Simulation summary

With MACE-MPA-0 (machine-learned potential), we obtain for YMn6Sn3SiGe2 (P-6m2) a formation energy of -0.26 eV per atom.
With optB88-vdW, we obtain for Zn4S3Se (Cm) a formation energy of -0.90 eV per atom.
Calculations on Y3ScIn4Al4N12 (P3m1) with SevenNet-0+D3(BJ) (machine-learned potential) yield a formation energy of -0.92 eV per atom.
With DFT (r2SCAN), we obtain for Co6NiPtSi8 (R3) (remark: doubtful: it includes the strain energy of another functional's geometry) a formation energy of -0.44 eV per atom.